## orthorhombic MgBa2Sb2 [Ibam]
GGA-PBE results
magnetic moment per atom: 0.00 Bohr magnetons per atom